{"formula": "ordered Sn0.125Si0.875C", "sg": "Pm", "case": "neutral Si vacancy (site 7 of 7), 32-atom cell", "xc": "PBEsol", "mean radial shift ⟨Δr⟩ of the defect's first neighbours (negative if inward) [Å]": 0.259, "maximum atomic displacement in the host lattice [Å]": 0.479}
{"formula": "SnGe3", "sg": "Pmn21", "case": "neutral Ge vacancy (site 5 of 6), 32-atom cell", "xc": "r2SCAN", "mean radial shift ⟨Δr⟩ of the defect's first neighbours (negative if inward) [Å]": -0.267, "maximum atomic displacement in the host lattice [Å]": 0.377}
{"formula": "epsilon-tantalum mononitride", "sg": "P-62m", "case": "neutral Ta vacancy (6-fold site), 36-atom cell", "xc": "PBE", "mean radial shift ⟨Δr⟩ of the defect's first neighbours (negative if inward) [Å]": 0.064, "maximum atomic displacement in the host lattice [Å]": 0.108}
{"formula": "Zn3SSe2", "sg": "P3m1", "case": "neutral S-on-Se antisite defect (site 1 of 2), 24-atom cell", "xc": "PBEsol", "mean radial shift ⟨Δr⟩ of the defect's first neighbours (negative if inward) [Å]": -0.081, "maximum atomic displacement in the host lattice [Å]": 0.107}
{"formula": "Sc5InN6 (scandium indium nitride)", "sg": "P2/m", "case": "neutral In-on-Sc antisite defect (site 2 of 3), 24-atom cell", "xc": "PBEsol", "mean radial shift ⟨Δr⟩ of the defect's first neighbours (negative if inward) [Å]": 0.057, "maximum atomic displacement in the host lattice [Å]": 0.069}
{"formula": "ordered Si0.5Ge0.5", "sg": "Amm2", "case": "neutral Ge vacancy (next to 2 Ge and 2 Si), under -1.2% of biaxial strain in the (100) plane ({110} on the underlying cubic axes), 32-atom cell", "xc": "PBE", "mean radial shift ⟨Δr⟩ of the defect's first neighbours (negative if inward) [Å]": -0.261, "maximum atomic displacement in the host lattice [Å]": 0.366}
{"formula": "ordered Si0.5Ge0.4375Sn0.0625", "sg": "Cm", "case": "neutral Sn-on-Si antisite defect (site 5 of 8), 48-atom cell", "xc": "PBE", "mean radial shift ⟨Δr⟩ of the defect's first neighbours (negative if inward) [Å]": 0.178, "maximum atomic displacement in the host lattice [Å]": 0.182}
{"formula": "Cd3S2Se", "sg": "Cm", "case": "neutral Se vacancy (site 2 of 2), 36-atom cell", "xc": "PBEsol", "mean radial shift ⟨Δr⟩ of the defect's first neighbours (negative if inward) [Å]": -0.340, "maximum atomic displacement in the host lattice [Å]": 0.702}
{"formula": "δ-hafnium mononitride", "case": "neutral N vacancy, 32-atom cell", "xc": "PBEsol", "mean radial shift ⟨Δr⟩ of the defect's first neighbours (negative if inward) [Å]": -0.002, "maximum atomic displacement in the host lattice [Å]": 0.023}
{"formula": "intermetallic Mo2CuAl5", "sg": "P4/mmm", "case": "neutral Cu vacancy, 32-atom cell", "xc": "PBE", "mean radial shift ⟨Δr⟩ of the defect's first neighbours (negative if inward) [Å]": -0.019, "maximum atomic displacement in the host lattice [Å]": 0.022}
{"formula": "ordered W0.5Mo0.5N", "sg": "P3m1", "case": "neutral N vacancy (site 3 of 4), 32-atom cell", "xc": "PBEsol", "mean radial shift ⟨Δr⟩ of the defect's first neighbours (negative if inward) [Å]": -0.009, "maximum atomic displacement in the host lattice [Å]": 0.063}
{"formula": "ordered ZrVGe0.5Si0.5", "sg": "P4mm", "case": "neutral Ge vacancy, 24-atom cell", "xc": "PBEsol", "mean radial shift ⟨Δr⟩ of the defect's first neighbours (negative if inward) [Å]": -0.029, "maximum atomic displacement in the host lattice [Å]": 0.038}
{"formula": "K3P", "sg": "P63/mmc", "case": "neutral K vacancy (9-fold site), 24-atom cell", "xc": "LDA", "mean radial shift ⟨Δr⟩ of the defect's first neighbours (negative if inward) [Å]": -0.279, "maximum atomic displacement in the host lattice [Å]": 0.479}
{"formula": "Cd4Zn4STe7", "sg": "P1", "case": "neutral Cd vacancy (site 3 of 4), 32-atom cell", "xc": "PBE", "mean radial shift ⟨Δr⟩ of the defect's first neighbours (negative if inward) [Å]": -0.200, "maximum atomic displacement in the host lattice [Å]": 0.707}
{"formula": "molybdenum phosphide", "sg": "P3m1", "case": "neutral Mo vacancy, under +1.2% of biaxial strain in the (0001) plane, 36-atom cell", "xc": "PBEsol", "mean radial shift ⟨Δr⟩ of the defect's first neighbours (negative if inward) [Å]": -0.044, "maximum atomic displacement in the host lattice [Å]": 0.052}
{"formula": "cubic cuprous nitride", "case": "neutral Cu vacancy, 32-atom cell", "xc": "r2SCAN", "mean radial shift ⟨Δr⟩ of the defect's first neighbours (negative if inward) [Å]": 0.019, "maximum atomic displacement in the host lattice [Å]": 0.066}
{"formula": "In2AlPSb2", "sg": "P3m1", "case": "neutral In vacancy (next to 1 P and 3 Sb), 24-atom cell", "xc": "PBEsol", "mean radial shift ⟨Δr⟩ of the defect's first neighbours (negative if inward) [Å]": -0.475, "maximum atomic displacement in the host lattice [Å]": 0.566}
{"formula": "hexagonal GST-147", "case": "neutral Sb vacancy (site 2 of 2), 36-atom cell", "xc": "r2SCAN+rVV10", "mean radial shift ⟨Δr⟩ of the defect's first neighbours (negative if inward) [Å]": 0.027, "maximum atomic displacement in the host lattice [Å]": 0.238}
{"formula": "zinc-blende yttrium mononitride", "case": "neutral Y vacancy, 32-atom cell", "xc": "PBE", "mean radial shift ⟨Δr⟩ of the defect's first neighbours (negative if inward) [Å]": 0.434, "maximum atomic displacement in the host lattice [Å]": 0.434}
{"formula": "MoSSe", "sg": "P-6m2", "case": "neutral S-on-Mo antisite defect (next to 6 Se), 24-atom cell", "xc": "PBE+D3(BJ)", "mean radial shift ⟨Δr⟩ of the defect's first neighbours (negative if inward) [Å]": 0.039, "maximum atomic displacement in the host lattice [Å]": 0.095}
{"formula": "beta-tin(IV) nitride", "case": "neutral Sn vacancy, 28-atom cell", "xc": "PBE", "mean radial shift ⟨Δr⟩ of the defect's first neighbours (negative if inward) [Å]": 0.120, "maximum atomic displacement in the host lattice [Å]": 0.627}
{"formula": "Si2GeSn", "sg": "P3m1", "case": "neutral Si-on-Ge antisite, 36-atom cell", "xc": "PBE", "mean radial shift ⟨Δr⟩ of the defect's first neighbours (negative if inward) [Å]": -0.045, "maximum atomic displacement in the host lattice [Å]": 0.046}
{"formula": "ordered Mg0.5Cd0.5Te", "sg": "R3m", "case": "neutral Te vacancy (next to 3 Cd and 1 Mg), 28-atom cell", "xc": "PBE", "mean radial shift ⟨Δr⟩ of the defect's first neighbours (negative if inward) [Å]": -0.130, "maximum atomic displacement in the host lattice [Å]": 0.919}
{"formula": "TiMoN2 (titanium molybdenum nitride)", "sg": "P-6m2", "case": "neutral Mo vacancy, 36-atom cell", "xc": "LDA", "mean radial shift ⟨Δr⟩ of the defect's first neighbours (negative if inward) [Å]": 0.125, "maximum atomic displacement in the host lattice [Å]": 0.226}
{"formula": "ordered Si0.5Sn0.5", "sg": "R-3m", "case": "neutral Si vacancy (next to 4 Sn), 32-atom cell", "xc": "PBEsol", "mean radial shift ⟨Δr⟩ of the defect's first neighbours (negative if inward) [Å]": -0.341, "maximum atomic displacement in the host lattice [Å]": 0.470}
{"formula": "Pb3ZrTi2O9", "sg": "Cmm2", "case": "neutral Ti vacancy, 30-atom cell", "xc": "PBEsol", "mean radial shift ⟨Δr⟩ of the defect's first neighbours (negative if inward) [Å]": 0.301, "maximum atomic displacement in the host lattice [Å]": 1.154}
{"formula": "lithium hydrogen sulfide", "sg": "Pmc21", "case": "neutral H vacancy (site 1 of 2), 24-atom cell", "xc": "r2SCAN", "mean radial shift ⟨Δr⟩ of the defect's first neighbours (negative if inward) [Å]": 0.085, "maximum atomic displacement in the host lattice [Å]": 0.090}
{"formula": "ordered In0.4Al0.6As0.8Sb0.2", "sg": "R3m", "case": "neutral As vacancy (site 3 of 4), 30-atom cell", "xc": "PBEsol", "mean radial shift ⟨Δr⟩ of the defect's first neighbours (negative if inward) [Å]": -0.332, "maximum atomic displacement in the host lattice [Å]": 0.422}
{"formula": "R8 germanium", "case": "neutral vacancy (site 1 of 2), 32-atom cell", "xc": "PBE", "mean radial shift ⟨Δr⟩ of the defect's first neighbours (negative if inward) [Å]": -0.036, "maximum atomic displacement in the host lattice [Å]": 0.738}
{"formula": "NbWS2Se2", "sg": "P-6m2", "case": "neutral Se vacancy, 24-atom cell", "xc": "PBE+D3(BJ)", "mean radial shift ⟨Δr⟩ of the defect's first neighbours (negative if inward) [Å]": 0.036, "maximum atomic displacement in the host lattice [Å]": 0.039}
{"formula": "H12CrN4Cl2I", "sg": "C2/m", "case": "neutral I-on-Cl antisite, 40-atom cell", "xc": "PBEsol", "mean radial shift ⟨Δr⟩ of the defect's first neighbours (negative if inward) [Å]": 0.224, "maximum atomic displacement in the host lattice [Å]": 0.492}
{"formula": "Na6AuCuO4 (sodium gold copper oxide)", "sg": "Cmmm", "case": "neutral Na vacancy (site 3 of 4), 48-atom cell", "xc": "PBE", "mean radial shift ⟨Δr⟩ of the defect's first neighbours (negative if inward) [Å]": 0.151, "maximum atomic displacement in the host lattice [Å]": 0.406}